Relaxed structures from a DFT study of the aqueous cleavage of the Hf-O bond of Hf(OH)3-OTi(OH)3 (a cluster model of doped or mixed HfO2) by OH⁻; 3 further explicit waters, hydrolysis

They can include metastable forms and fragments. Learned potentials proposed many of the starting structures.

The products' complex (13 H, 1 Hf, 11 O and 1 Ti atoms, charge -1, singlet), relaxed in B3LYP-D4 in a continuum of water:
26
pbc="F F F"
O -0.404 -2.563 -0.762
Ti -1.939 -1.806 -1.577
O -3.064 -2.973 -1.963
O -2.654 -0.536 -0.362
O -1.349 -0.862 -3.094
Hf 1.187 1.365 -0.037
O 3.174 1.364 -0.461
O 1.502 1.452 2.048
O 0.51 0.793 -1.829
O 0.935 3.379 -0.226
O 0.929 -0.812 3.234
O -1.044 1.282 0.613
O 1.152 -0.852 0.507
H -0.32 -3.499 -0.532
H 1.064 -1.052 1.471
H -3.553 -0.577 -0.006
H 3.511 1.217 -1.355
H 1.42 2.307 2.492
H -0.095 0.266 -2.382
H 0.063 3.792 -0.286
H -1.679 0.588 0.251
H 1.175 0.119 2.949
H 1.698 -1.147 3.72
H -1.626 -1.025 -4.007
H 0.577 -1.513 0.018
H -1.17 1.292 1.574

The reactants' complex (13 H, 1 Hf, 11 O and 1 Ti atoms, charge -1, singlet), relaxed in B3LYP-D4 in a continuum of water:
26
pbc="F F F"
O 2.589 1.51 -2.285
Ti 1.097 1.271 -1.16
O 0.654 2.403 0.335
O -0.159 1.941 -2.328
O 0.516 -0.356 -0.864
Hf -0.292 -1.531 0.692
O 1.647 -1.383 1.512
O -0.589 0.539 1.792
O -2.157 -1.125 -0.181
O -1.116 -2.244 2.433
O -2.586 0.676 -2.085
O 2.769 0.671 0.354
O 0.002 -3.353 -0.152
H 3.443 1.178 -1.969
H 0.018 3.108 0.139
H -1.055 1.518 -2.309
H 1.789 -1.51 2.459
H -0.155 1.307 1.315
H -2.968 -1.362 0.29
H -1.362 -1.687 3.183
H -1.518 0.789 1.907
H -2.836 0.181 -2.878
H -2.44 -0.022 -1.377
H 2.397 -0.104 0.888
H -0.664 -3.78 -0.708
H 2.975 1.365 0.997
